Computed values

crystal, case, theory, remark, (-1/-3) charge transition level above the VBM of In₀.₅Ga₀.₅As [eV], "EC − Et (-1/-3, In₀.₅Ga₀.₅As) [eV]", -1/-3 trap level above the valence band edge of amorphous Al₂O₃ [eV], E_CBM(a-Al₂O₃) − ε(-1/-3) [eV], (-2/-3) charge transition level above the VBM of In₀.₅Ga₀.₅As [eV], "EC − Et (-2/-3, In₀.₅Ga₀.₅As) [eV]"
V_As near the interface of Al₂O₃ with cation-terminated In₀.₅Ga₀.₅As(001), "7.9 Å into the In0.5Ga0.5As from interface 1, the upper cation-terminated (001) face of In0.5Ga0.5As against Al2O3, at a site bonded to 2 Ga + 2 In", hybrid DFT (HSE06), one site in one model; one charge is only metastable; the defect moves or rebonds away from this site; not converged with the cell's size; this method missed its lab check, 1.07, -0.55, 3.47, 1.96, 0.98, -0.46